Computed values

We ran r2SCAN+rVV10 on CsKReS4 (#11) and found that its electrons per atom (filled shells, Cs 5p) is 6.0, its band centre from the Fermi level (filled shells, Cs 5p) is -8.88 eV, its electrons per atom (filled shells, K 3p) is 6.0, its band centre from the Fermi level (filled shells, K 3p) is -14.25 eV, its electrons per atom (filled shells, Re 5d) is 5.1 and its band centre from the Fermi level (filled shells, Re 5d) is -4.84 eV. When MgCoSn2V3(PO4)6 (#1) is calculated with r2SCAN+U, the electrons per atom (filled shells, Co 3d) is 7.1, the band centre from the valence band top (filled shells, Co 3d) is -2.91 eV, the electrons per atom (filled shells, Sn 5s) is 1.8, the band centre from the valence band top (filled shells, Sn 5s) is -4.26 eV, the electrons per atom (filled shells, Sn 5p) is 0.9 and the band centre from the valence band top (filled shells, Sn 5p) is -4.32 eV. When La3Ge2S8I (#15) is calculated with r2SCAN+rVV10, the electrons per atom (filled shells, La 5d) is 1.7, the electrons per atom (filled shells, La 4f) is 0.2, the band centre from the valence band top (filled shells, La 4f) is -1.45 eV, the electrons per atom (filled shells, Ge 4s) is 1.2, the band centre from the valence band top (filled shells, Ge 4s) is -9.99 eV and the electrons per atom (filled shells, Ge 4p) is 2.2. We ran r2SCAN meta-GGA on CaAg2Ga3 (#12) and found that its electrons per atom (filled shells, Ag 4d) is 9.8, its band centre from the Fermi level (filled shells, Ag 4d) is -5.26 eV, its electrons per atom (filled shells, Ga 4s) is 1.3, its band centre from the Fermi level (filled shells, Ga 4s) is -6.15 eV, its electrons per atom (filled shells, Ga 4p) is 2.4 and its band centre from the Fermi level (filled shells, Ga 4p) is -3.28 eV. We ran r2SCAN meta-GGA on Sc6AuBi2 (#189) and found that its electrons per atom (filled shells, Bi 6p) is 4.0 and its band centre from the Fermi level (filled shells, Bi 6p) is -3.38 eV. When BaRh2B2 (#70) is calculated with r2SCAN meta-GGA, the electrons per atom (filled shells, Ba 5p) is 5.9, the band centre from the Fermi level (filled shells, Ba 5p) is -13.26 eV, the electrons per atom (filled shells, Rh 4d) is 8.2, the band centre from the Fermi level (filled shells, Rh 4d) is -3.36 eV, the electrons per atom (filled shells, B 2p) is 2.4 and the band centre from the Fermi level (filled shells, B 2p) is -3.51 eV. We ran r2SCAN meta-GGA on Ag2Au6Ge (#65) and found that its electrons per atom (filled shells, Ge 4p) is 2.8 and its band centre from the Fermi level (filled shells, Ge 4p) is -4.16 eV. We ran r2SCAN meta-GGA on Ca2HfNbN4 (#10) and found that its electrons per atom (filled shells, Hf 5d) is 2.1, its band centre from the Fermi level (filled shells, Hf 5d) is -4.58 eV, its electrons per atom (filled shells, Nb 4d) is 3.1, its band centre from the Fermi level (filled shells, Nb 4d) is -4.53 eV, its electrons per atom (filled shells, N 2p) is 4.4 and its band centre from the Fermi level (filled shells, N 2p) is -4.12 eV. We ran r2SCAN meta-GGA on La2Rh3PdSn2 (#156) and found that its electrons per atom (filled shells, Pd 4d) is 9.3, its band centre from the Fermi level (filled shells, Pd 4d) is -3.26 eV, its electrons per atom (filled shells, Sn 5s) is 1.3, its band centre from the Fermi level (filled shells, Sn 5s) is -8.08 eV, its electrons per atom (filled shells, Sn 5p) is 2.6 and its band centre from the Fermi level (filled shells, Sn 5p) is -3.18 eV. We ran r2SCAN meta-GGA on Sc2Mo4Al3C3 (#63) and found that its electrons per atom (filled shells, C 2p) is 3.1 and its band centre from the Fermi level (filled shells, C 2p) is -4.66 eV. We ran r2SCAN+U on Sr2HfVO6 (#12) and found that its electrons per atom (filled shells, Hf 5d) is 1.8, its band centre from the valence band top (filled shells, Hf 5d) is -4.29 eV, its electrons per atom (filled shells, V 3d) is 2.9, its band centre from the valence band top (filled shells, V 3d) is -3.61 eV, its electrons per atom (filled shells, O 2p) is 5.1 and its band centre from the valence band top (filled shells, O 2p) is -3.32 eV. When La3SbN2 (#59) is calculated with r2SCAN meta-GGA, the electrons per atom (filled shells, Sb 5p) is 3.9, the band centre from the valence band top (filled shells, Sb 5p) is -1.65 eV, the electrons per atom (filled shells, N 2p) is 3.9 and the band centre from the valence band top (filled shells, N 2p) is -2.31 eV. When Zr2Pd4Au3 (#12) is calculated with r2SCAN meta-GGA, the electrons per atom (filled shells, Zr 4d) is 2.9, the band centre from the Fermi level (filled shells, Zr 4d) is -2.96 eV, the electrons per atom (filled shells, Pd 4d) is 9.3, the band centre from the Fermi level (filled shells, Pd 4d) is -3.04 eV, the electrons per atom (filled shells, Au 5d) is 9.6 and the band centre from the Fermi level (filled shells, Au 5d) is -4.95 eV. When Er3Co2Ge4 (C2/m) is calculated with r2SCAN meta-GGA, the electrons per atom (filled shells, Ge 4p) is 3.0 and the band centre from the Fermi level (filled shells, Ge 4p) is -3.17 eV. When OsSbTe (#14) is calculated with r2SCAN meta-GGA, the electrons per atom (filled shells, Te 5s) is 1.7, the band centre from the valence band top (filled shells, Te 5s) is -12.08 eV, the electrons per atom (filled shells, Te 5p) is 4.0 and the band centre from the valence band top (filled shells, Te 5p) is -4.00 eV. We ran r2SCAN meta-GGA on TaNb2W (#225) and found that its electrons per atom (filled shells, Ta 5d) is 4.0, its band centre from the Fermi level (filled shells, Ta 5d) is -1.73 eV, its electrons per atom (filled shells, Nb 4d) is 4.3, its band centre from the Fermi level (filled shells, Nb 4d) is -1.89 eV, its electrons per atom (filled shells, W 5d) is 4.9 and its band centre from the Fermi level (filled shells, W 5d) is -1.90 eV. We ran r2SCAN meta-GGA on ScNiIn (#51) and found that its electrons per atom (filled shells, In 5p) is 2.5 and its band centre from the Fermi level (filled shells, In 5p) is -2.76 eV. When Sb2CNS3F11 (#2) is calculated with r2SCAN+rVV10, the electrons per atom (filled shells, N 2p) is 3.2, the band centre from the valence band top (filled shells, N 2p) is -4.88 eV, the electrons per atom (filled shells, S 3p) is 3.5, the band centre from the valence band top (filled shells, S 3p) is -4.40 eV, the electrons per atom (filled shells, F 2p) is 5.6 and the band centre from the valence band top (filled shells, F 2p) is -4.95 eV. We ran r2SCAN meta-GGA on KVTeO6 (#163) and found that its electrons per atom (filled shells, K 3p) is 6.0, its band centre from the valence band top (filled shells, K 3p) is -10.10 eV, its electrons per atom (filled shells, V 3d) is 2.8, its band centre from the valence band top (filled shells, V 3d) is -2.99 eV, its electrons per atom (filled shells, Te 5s) is 0.7 and its band centre from the valence band top (filled shells, Te 5s) is -8.57 eV. We ran r2SCAN meta-GGA on AgCoS2 (P63/mmc) and found that its electrons per atom (filled shells, Ag 4d) is 9.8, its band centre from the valence band top (filled shells, Ag 4d) is -4.16 eV, its electrons per atom (filled shells, Co 3d) is 7.6, its band centre from the valence band top (filled shells, Co 3d) is -1.81 eV, its electrons per atom (filled shells, S 3p) is 4.6 and its band centre from the valence band top (filled shells, S 3p) is -3.83 eV. We ran r2SCAN meta-GGA on PaGeO4Br (C2/m) and found that its electrons per atom (filled shells, Pa 6d) is 1.6, its band centre from the valence band top (filled shells, Pa 6d) is -4.16 eV, its electrons per atom (filled shells, Pa 5f) is 1.4, its band centre from the valence band top (filled shells, Pa 5f) is -2.92 eV, its electrons per atom (filled shells, Ge 4s) is 0.5 and its band centre from the valence band top (filled shells, Ge 4s) is -7.93 eV. We ran r2SCAN meta-GGA on Sc2V4Fe3C3 (#15) and found that its electrons per atom (filled shells, Sc 3d) is 1.9, its band centre from the Fermi level (filled shells, Sc 3d) is -2.27 eV, its electrons per atom (filled shells, V 3d) is 3.9, its band centre from the Fermi level (filled shells, V 3d) is -2.48 eV, its electrons per atom (filled shells, Fe 3d) is 6.7 and its band centre from the Fermi level (filled shells, Fe 3d) is -2.50 eV. We ran r2SCAN meta-GGA on Ba3Mg2In (#65) and found that its electrons per atom (filled shells, Ba 5p) is 6.0, its band centre from the Fermi level (filled shells, Ba 5p) is -14.19 eV, its electrons per atom (filled shells, In 5s) is 1.7, its band centre from the Fermi level (filled shells, In 5s) is -4.96 eV, its electrons per atom (filled shells, In 5p) is 3.1 and its band centre from the Fermi level (filled shells, In 5p) is -0.89 eV. When Sr2Pd3ZnGe4 (P-4m2) is calculated with r2SCAN meta-GGA, the electrons per atom (filled shells, Ge 4p) is 3.2 and the band centre from the Fermi level (filled shells, Ge 4p) is -2.85 eV. We ran r2SCAN meta-GGA on Y2Ru (#140) and found that its electrons per atom (filled shells, Y 4d) is 1.9, its band centre from the Fermi level (filled shells, Y 4d) is -1.79 eV, its electrons per atom (filled shells, Ru 4d) is 7.6 and its band centre from the Fermi level (filled shells, Ru 4d) is -1.85 eV. When RbKP3 (#69) is calculated with r2SCAN+rVV10, the electrons per atom (filled shells, Rb 4p) is 6.0, the band centre from the valence band top (filled shells, Rb 4p) is -12.18 eV, the electrons per atom (filled shells, K 3p) is 6.0, the band centre from the valence band top (filled shells, K 3p) is -14.69 eV, the electrons per atom (filled shells, P 3p) is 3.8 and the band centre from the valence band top (filled shells, P 3p) is -3.55 eV. We ran r2SCAN meta-GGA on Y2PdPt4Al3 (#115) and found that its electrons per atom (filled shells, Al 3p) is 2.2 and its band centre from the Fermi level (filled shells, Al 3p) is -3.64 eV. We ran r2SCAN+rVV10 on C16H48Si8 (#2) and found that its electrons per atom (filled shells, Si 3p) is 2.4, its electrons per atom (filled shells, C 2p) is 3.6, its band centre from the valence band top (filled shells, C 2p) is -4.38 eV, its electrons per atom (filled shells, H 1s) is 0.6 and its band centre from the valence band top (filled shells, H 1s) is -4.79 eV. We ran r2SCAN meta-GGA on Ca2RuIrO6 (#12) and found that its electrons per atom (filled shells, Ru 4d) is 5.9, its band centre from the valence band top (filled shells, Ru 4d) is -3.61 eV, its electrons per atom (filled shells, Ir 5d) is 6.7, its band centre from the valence band top (filled shells, Ir 5d) is -3.65 eV, its electrons per atom (filled shells, O 2p) is 5.0 and its band centre from the valence band top (filled shells, O 2p) is -4.26 eV. When C2H8I3N (#56) is calculated with r2SCAN+rVV10, the electrons per atom (filled shells, C 2p) is 3.1, the band centre from the valence band top (filled shells, C 2p) is -5.49 eV, the electrons per atom (filled shells, H 1s) is 0.6, the band centre from the valence band top (filled shells, H 1s) is -5.56 eV, the electrons per atom (filled shells, N 2p) is 3.1 and the band centre from the valence band top (filled shells, N 2p) is -7.81 eV. When Zr6Zn5Sn (#71) is calculated with r2SCAN meta-GGA, the electrons per atom (filled shells, Zr 4d) is 3.5, the band centre from the Fermi level (filled shells, Zr 4d) is -1.65 eV, the electrons per atom (filled shells, Zn 3d) is 9.9, the band centre from the Fermi level (filled shells, Zn 3d) is -7.22 eV, the electrons per atom (filled shells, Sn 5s) is 1.4 and the band centre from the Fermi level (filled shells, Sn 5s) is -8.20 eV. We ran r2SCAN meta-GGA on Pd6Au3Ga (#11) and found that its electrons per atom (filled shells, Ga 4p) is 2.0 and its band centre from the Fermi level (filled shells, Ga 4p) is -3.94 eV.